First-principles data

Crystal, Space group, System, Method, Result
Ag2BeGeTe4, I-4, "gap: HSE06, wavelength: 589, thickness: 500", r2SCAN+rVV10, calculated Kane energy of the transition across the least direct gap 2.34 eV
demicheleite-(Cl) (bismuth sulfochloride), Pnma, -, r2SCAN+rVV10, calculated Kane energy of the transition across the least direct gap 0.00 eV; calculated height of the onset of absorption above the band gap 0.41 eV